Computed values

1. triclinic C7H13CoN12 (P-1): r²SCAN+rVV10 main component V_zz of the EFG tensor at Co 0.86 ×10²¹ V/m², cobalt electric field gradient (EFG) asymmetry parameter 0.66, magnitude of the Co quadrupole coupling constant 8.72 MHz, highest NQR transition frequency for Co 1.78 MHz
2. monoclinic NbTa2S6 (C2/m): r²SCAN+rVV10 magnitude of the Nb quadrupole coupling constant 46.7 MHz, highest NQR transition frequency for Nb 7.60 MHz
3. monoclinic AlNi4Y4 (C2/m): r2SCAN V/N 19.4 A^3/atom
4. triclinic Ag3N3O6SC (P-1): r2SCAN calculated energy gap 2.31 eV
5. tetragonal Pd3CaGe (P4mm): r2SCAN shortest Pd–Ge distance 2.36 angstrom, shortest Ca–Pd distance 3.01 angstrom
6. C20H42S2 (P-1): r²SCAN+rVV10 shifted to the HSE06 gap RI at 589 nm (44° from the c axis) 1.65, refractive index at 589 nm in a direction 35° from the a axis 1.66, refractive index at 589 nm in a direction 24° from the b axis 1.69
7. triclinic C32H37BrO5 (P1): HSE06 calculated direct band gap 3.86 eV, calculated E_g^SOC 3.82 eV
8. rhombohedral AlAgMg6Ba2 (R-3m): r2SCAN CIE 1976 lightness 85, CIELAB a* 1, CIELAB b* 0.00, chroma in the CIE L*a*b* colour space 1